compound; space group; system; functional; remark; result; experimental value
TiRh2; Cmmm; (100) surface, 7.6 Å film; HSE06 hybrid DFT; -; vacuum work function 4.44 eV; -
D022 TaNi₃; I4/mmm; -; r2SCAN meta-GGA; -; "unit-cell parameter a 3.598 angstrom; lattice parameter c 7.419 angstrom; density 12.35 g/cm3; mean NN distance 2.544 angstrom; minimum nearest-neighbour distance 2.544 angstrom"; a = 3.627, c = 7.455 Å (D022)
cubic Mg₂Rh₆C(111) slab; Fm3̄m; d_slab = 18.1 Å; vdW-DF2; doubtful: it includes the strain energy of another functional's geometry; surface formation energy 1.41 J/m^2; -
KSb2Se4; P-1; S substituting for Se (site 1 of 4), 1 in 16; DFT (PBEsol); -; "unit-cell parameter a 6.252 angstrom; b-axis length 7.028 angstrom; lattice parameter c 9.391 angstrom; mean dopant–neighbour distance over the 2 closest atoms 2.577 angstrom; relative change in volume per atom -0.688 %"; -
Ca2Pd2Bi; C2/c; -; MACE-MPA-0 (machine-learned potential); -; ΔEf -0.76 eV per atom; -
monoclinic ordered TaWS₃.₅Se₀.₅; Cm; 2D form, 1-layer slab; r2SCAN+D3(BJ); -; cleavage energy Ecl 0.46 J/m^2; -
orthorhombic Ba₂MgCu₃Sb₄; C222; substitutional lithium impurity at the copper site (4-fold site), site fraction 1/9; BEEF-vdW; doubtful: it includes the strain energy of another functional's geometry; substitution energy E_sub -1.08 eV; -
Sc6Cu5Zn; Cmmm; (010) surface, 20.5 Å film; r2SCAN meta-GGA; -; near-Fermi-level density of states (DOS, window half-width ≈ 0.2 eV) 0.684 states/eV per atom; -
monoclinic Ti₅ZnGa₂; C2/m; substitutional aluminum impurity at the zinc site, site fraction 1/4; HSE06 hybrid DFT; -; near-Fermi-level density of states (DOS, window half-width ≈ 0.4 eV) 0.656 states/eV per atom; -
trigonal Li₃SmBi₂; P3̄m1; -; HISS; -; "near-Fermi-level density of states (DOS, window half-width ≈ 0.2 eV) 0.629 states/eV per atom; spin polarisation near the Fermi level 97.87 %; maximum spin magnetic moment on a single atom 5.149 Bohr magnetons"; -
trigonal BaMnP₂Se₈(112̄0) slab; P3̄; d_slab = 9.1 Å; HSE12s; -; maximum spin magnetic moment on a single atom 4.227 Bohr magnetons; -
monoclinic HfTe₃; P2₁/m; -; r2SCAN+D3(BJ); -; ΔEf -0.74 eV per atom; -
BaAlP2O8; P-3m1; neutral P vacancy, 36-atom cell; r2SCAN meta-GGA; doubtful: the average over energy may be far from the value at the Fermi level itself, and can even change the other way; near-Fermi-level density of states (DOS, window half-width ≈ 0.4 eV) 0.480 states/eV per atom; -
orthorhombic Zr₂Co₂Sn(110) slab; Cmmm; d_slab = 14.9 Å; DFT-LDA; -; theoretical band gap Eg 0.00 eV; -
orthorhombic Ba₄Au₃Zn; Pmm2; neutral gold-on-zinc antisite, 32-atom simulation cell; AM05; -; near-Fermi-level density of states (DOS, window half-width ≈ 0.4 eV) 0.660 states/eV per atom; -
orthorhombic ZrPdSn; Pnma; -; DFT (PBEsol); -; incompressibility 127 GPa; -